First-principles data

Cs1 Ga1 O2 (#227) by DFT (r2SCAN) => volume 19 Å³ per atom
Cl1 O4 S1 Sc1 (#129) by r²SCAN+rVV10 => density 2.77 g/cm³, energy above competing phases 2 meV/atom, cohesive energy 5.18 eV/atom